crystal; space group; theory; band gap E_g of an isolated single layer at the HSE06 level [eV]
BiSb7Te12; C2/m; the single-layer tool (HSE06, on r2SCAN+rVV10's structure); 1.12
monoclinic gallium monotelluride; -; HSE; 2.16
Sb₂Te₂S; R3̄m; HSE; 1.19
orthorhombic palladium disulfide; -; the single-layer tool (HSE06, on r2SCAN+rVV10's structure); 2.25
antimony oxysulfide; P4/nmm; the single-layer tool (HSE06, on r2SCAN+rVV10's structure); 0.62
beta-gallium monosulfide; P6₃/mmc; HSE; 3.29